DFT results

- 3C-SiC (F-43m), Fe on C's site, charge +3, 3 unpaired electrons, Fe relaxed off the site, like an interstitial beside a vacancy, no free-carrier scattering, 1e20 defects/cm³: HSE06 (partly with r2SCAN force constants) + T-matrix and Boltzmann transport (remark: the same calculation in r2SCAN missed its lab check on dopants that give free carriers; the defect's scattering is probably a little low; leaves out scattering by the defect's spin or reorientation; from a small supercell, whose images affect the defect strongly) mean phonon-defect scattering rate (2 THz) 0.79 ns⁻¹, mean phonon-defect scattering rate (3 THz) 8.6 ns⁻¹, mean phonon-defect scattering rate (4 THz) 230 ns⁻¹, mean phonon-defect scattering rate (6 THz) 260 ns⁻¹, mean phonon-defect scattering rate (8 THz) 220 ns⁻¹, mean phonon-defect scattering rate (12 THz) 170 ns⁻¹
- the reaction SiH2I2* → SiH2I* + I* on Si-terminated IrSi(011) (axes b < a < c) precovered with 5.1 F per nm², 1.57 nm² cell: r2SCAN+rVV10//rev-vdW-DF2 (remark: not checked against measurements; it may split as it lands; a bond is so stretched that an adsorbate may be little more than its pieces; an adsorbed state may be short-lived) reaction energy (each species adsorbed separately) -2.26 eV
- bixbyite In2O3 (Ia-3), Mg on In's site next to Zn on In's site, charge -1, spin 1/2, on the In site with 6 O at a mean 2.18 Å and the In site with 6 O at a mean 2.19 Å, about C1 symmetry: DFT-HSE06 (remark: this charge is never the stable one) net spin on all the In atoms -0.02 electrons, net spin on all the Mg atoms -0.01 electrons, net spin on all the O atoms 1.02 electrons, net spin on all the Zn atoms 0.00 electrons
- monoclinic Mo3Al8 (C2/m, monoclinic), pair made of a N interstitial defect and a vacancy on the Al sublattice, V_Al on Wyckoff 4i with nearest neighbor Al at 2.65 Å, β = 101°: RPBE (remark: not checked against measurements) formation energy relative to that of N's most stable site (extreme Al-rich limit, where a native defect costs no energy) 2.26 eV, formation energy relative to that of N's most stable site (extreme Mo-rich limit, where a native defect costs no energy) 1.13 eV, formation energy relative to that of N's most stable site (chemical potentials midway between their two extremes) 1.57 eV